Computed values

HISS predicts that TaHfSi [Fmmm, no. 69] has a D(E) averaged from about 0.2 eV below to about 0.2 eV above E_F of 0.430 states/eV per atom.
HSE06+D3(BJ) gives SbN9 [R-3, no. 148] (remark: without LO-TO splitting) a highest Γ-point phonon frequency of 2288 cm-1.
DFT-r2SCAN gives ScInS3 [R3c, no. 161] (on the lattice of ScBiS3) (remark: without LO-TO splitting) a highest Γ-point phonon frequency of 301 cm-1.
rVV10 predicts that H2Br3 [Fdd2] (remark: doubtful) has a heat of formation of -0.14 eV per atom.
DFT-r2SCAN predicts that Gd2BiO2 [I4/mmm] (+1% uniaxial strain along [001]) has a magnetization M of 2.80 μB/atom.
MACE-MPA-0 (machine-learned potential) predicts that NbIrSn [F-43m, no. 216] has a volume of 20.5 Å^3/atom.
DFT-PBEsol gives K4OBrI [I4mm, no. 107] a volume of 32.3 Å^3/atom.
DFT-PBEsol predicts that Li2O [P4_2/mnm, no. 136] has a static dielectric constant of 7.5. Experimentally, Li2O (Fm-3m) has a static permittivity of 8.8 (polycrystal, 298 K).
TASK predicts that SrSnS2 [Cm] (on the lattice of SrSnSe2) has a calculated E_g^dir of 1.805 eV.
PET-MAD-S 1.6 (machine-learned potential) gives MgZn2O3 [I4/mmm, no. 139] (-0.8% biaxial strain in the (001) plane) a strain energy of 1.097 meV/atom and an avg. in-plane stress (+ = tension) of -2.340 GPa.
DFT (LDA) predicts that HfMoS3Te [P3m1] has a volume of 19.8 Å^3/atom.
DFT-HSE06 predicts that TiS [P6_3/mmc, no. 194] (-1.2% uniaxial strain along [1-100]) (remark: without LO-TO splitting) has a highest Γ-point phonon frequency of 356 cm-1.